r2SCAN meta-GGA run on V_O + N near the interface of a-HfO2 on a-In3GaZn2O8, 0.5 Å into the amorphous In3GaZn2O8 from interface 1 (remark: one site in one model; shallow levels aren't counted; the passivant doesn't stay bonded at the defect; includes a wider rearrangement of the stack; a more oxidized form may be more stable) finished: lowest-formation-energy charge state with the Fermi level at the valence band edge of amorphous In3GaZn2O8 = 5 e